Within PBEsol on r2SCAN geometries, yttrium impurity atoms dissolved in hexagonal NbSi2 (niobium disilicide) (P6222) (rich limits from the elemental reference phases or the onset of spontaneous vacancy formation, neglecting secondary compound phases) (remark: the same calculation in r2SCAN missed its lab check; this route is in doubt) is found to have an equilibrium activation energy of diffusion by Nb vacancies, from its most stable site (Nb-rich) of 8.40 eV and an equilibrium activation energy of diffusion by Nb vacancies, from its most stable site (Si-rich) of 6.43 eV.
Within RPBE on r2SCAN geometries, potassium impurity atoms dissolved in hexagonal NbN (niobium(III) nitride) (P-6m2) (rich limits from the elemental reference phases or the onset of spontaneous vacancy formation, neglecting secondary compound phases) (remark: the same calculation in r2SCAN missed its lab check; a structure wasn't relaxed in its final electronic state; this route is in doubt) is found to have an equilibrium activation energy of diffusion by Nb vacancies, from its most stable site (Nb-rich) of 5.19 eV and an equilibrium activation energy of diffusion by Nb vacancies, from its most stable site (N-rich) of 3.28 eV.
Within r²SCAN, dissolved Bi in NbC (Fm-3m) (rich limits set by the pure elements or spontaneous vacancies, ignoring other compounds) (remark: this method missed its lab check; this route is in doubt) is found to have an equilibrium activation energy of diffusion by Nb vacancies, from its most stable site (Nb-rich) of 6.59 eV, an equilibrium activation energy of diffusion by C vacancies, from its most stable site (Nb-rich) of 6.04 eV, an equilibrium activation energy of diffusion by Nb vacancies, from its most stable site (C-rich) of 6.53 eV and an equilibrium activation energy of diffusion by C vacancies, from its most stable site (C-rich) of 6.23 eV.